Calculations on In₂₆AlP₂₇ [#216] with r2SCAN+rVV10 yield an E_form of -0.36 eV per atom.